Computed values

otherwise H-covered Si(110), reaction SiH2Cl* + H* → SiH2* + HCl(g) (elimination from an adsorbed fragment; the group's Cl leaves with the other site's H, and its Si atom bonds to that site) at two bonded surface atoms (Si-SiH2Cl and Si-H), 1.25 nm² cell by r2SCAN+rVV10 -> d(Cl–H) at the TS (bond formed) 1.74 Å, transition-state interatomic distance of the Si–Si bond made in the reaction 2.45 Å, d(Si–Cl) at the TS (bond cleaved) 2.72 Å, d(Si–H) at the TS (bond cleaved) 1.82 Å, νi(TS), lower bound 630 cm⁻¹
otherwise hydrogen-covered (000-1) face of 4H-SiC with bilayer steps, reaction SiH2Cl* + H* → SiH2* + HCl(g) (elimination from an adsorbed fragment; the group's Cl leaves with the other site's H, and its Si atom bonds to that site) at two neighbouring atoms of a step's edge (Si-SiH2Cl and Si-H), 2.62 nm² simulation cell by r2SCAN+rVV10 -> d(Cl–H) at the TS (bond formed) 1.72 Å, transition-state interatomic distance of the Si–Si bond made in the reaction 2.72 Å, d(Si–Cl) at the TS (bond cleaved) 3.07 Å, d(Si–H) at the TS (bond cleaved) 1.97 Å, νi(TS), lower bound 759 cm⁻¹